DFT results

We ran anisotropic Eliashberg theory in PBEsol on AgRb₃ (P2₁/m) and found that its critical temperature within the anisotropic Migdal–Eliashberg formalism is 0.0 K.
When MoNb₅B₁₂ (P6/mmm) is calculated with anisotropic Eliashberg theory in PBEsol, the critical temperature within the anisotropic Migdal–Eliashberg formalism is 17.8 K.